{"compound": "Fe2WAl", "space_group": "P4/mmm", "method": "DFT (r2SCAN)", "formation energy [eV per atom]": 0.0}
{"compound": "Ta3H2", "space_group": "C2/m", "method": "DFT (r2SCAN)", "formation energy [eV per atom]": -0.2}
{"compound": "NaCd2InTe4", "space_group": "I-42m", "method": "r2SCAN+rVV10", "formation energy [eV per atom]": -0.6}
{"compound": "C15H13N3O5SZn", "space_group": "P-1", "method": "r2SCAN+rVV10", "formation energy [eV per atom]": -0.3}
{"compound": "Eu4CmO(BO3)3", "space_group": "Cm", "method": "DFT (r2SCAN)", "formation energy [eV per atom]": -3.1}
{"compound": "Ti2VAl", "space_group": "Fm-3m", "method": "DFT (r2SCAN)", "formation energy [eV per atom]": -0.3}
{"compound": "RaPd(IO3)4", "space_group": "P1", "method": "DFT (r2SCAN)", "formation energy [eV per atom]": -0.7}
{"compound": "SrCu3Sb2", "space_group": "C2/m", "method": "DFT (r2SCAN)", "formation energy [eV per atom]": -0.4}
{"compound": "Ag5PTe4Br2", "space_group": "Amm2", "method": "r2SCAN+rVV10", "formation energy [eV per atom]": -0.1}
{"compound": "CaScCr2O8", "space_group": "I-4m2", "method": "r2SCAN+U", "formation energy [eV per atom]": -2.5}
{"compound": "V4GeC2As", "space_group": "P-6m2", "method": "DFT (r2SCAN)", "formation energy [eV per atom]": -0.6}
{"compound": "Ba4Ni3CoS8", "space_group": "Amm2", "method": "DFT (r2SCAN)", "formation energy [eV per atom]": -1.4}
{"compound": "SrRh2GeP", "space_group": "I4mm", "method": "DFT (r2SCAN)", "formation energy [eV per atom]": -1.0}
{"compound": "TmPdZn", "space_group": "Pnma", "method": "DFT (r2SCAN)", "formation energy [eV per atom]": -0.8}
{"compound": "ZnCr3O(PO4)3", "space_group": "P2_1/m", "method": "r2SCAN+U", "formation energy [eV per atom]": -2.3}
{"compound": "Cu5Te6", "space_group": "C2/m", "method": "DFT (r2SCAN)", "formation energy [eV per atom]": 0.0}
{"compound": "Y5IrAu2", "space_group": "Pbam", "method": "DFT (r2SCAN)", "formation energy [eV per atom]": -0.8}
{"compound": "IrSi3P2", "space_group": "P1", "method": "DFT (r2SCAN)", "formation energy [eV per atom]": -0.4}
{"compound": "Rb2SrRu2O7", "space_group": "I4/mmm", "method": "DFT (r2SCAN)", "formation energy [eV per atom]": -1.7}
{"compound": "BaRh(SO4)2", "space_group": "P-1", "method": "DFT (r2SCAN)", "formation energy [eV per atom]": -1.7}
{"compound": "BaCuAgAs2", "space_group": "I-4m2", "method": "DFT (r2SCAN)", "formation energy [eV per atom]": -0.5}
{"compound": "Ba2SrSiO", "space_group": "P4/mmm", "method": "r2SCAN+rVV10", "formation energy [eV per atom]": -1.4}
{"compound": "silver gallium ditelluride (AgGaTe2)", "space_group": "P2_1/c", "method": "r2SCAN+rVV10", "formation energy [eV per atom]": -0.3, "experiment": "AgGaTe2 (I-42d): formation enthalpy = -140.2 kJ/mol"}
{"compound": "RbK2US4", "space_group": "P2/m", "method": "r2SCAN+rVV10", "formation energy [eV per atom]": -1.6}